The (110) face of ordered AlSb0.5P0.5 (space group P-4m2, no. 115) was studied in r²SCAN+rVV10, where its surface energy equals 1.04 J/m2.